Simulation summary

rev-vdW-DF2 predicts that an ordered monolayer of the phosphonic acid C7H9O3P (R-PO(OH)2 → RPO3H* + ½ H2, R = benzyl) on bare (111)-oriented aluminum surface (areal density 4.15 nm⁻², 2-molecule supercell) (remark: not checked against measurements) has a work function of the uncoated surface of 4.23 eV. optB88-vdW on rev-vdW-DF2 geometries predicts that an ordered monolayer of the alkyne C8H6 (R-C≡CH → RCC* + ½ H2, R = phenyl) on bare Ir(111) (4.49 molecules per nm², 2 per cell) (remark: not checked against measurements; noisy by about 0.05 eV) has a work function of the uncoated surface of 5.78 eV.